Computed values

* Si2COS [Cc, #9], (010) slab, 9.3 Å film: GGA-PBEsol ionization potential (IP) 6.2 eV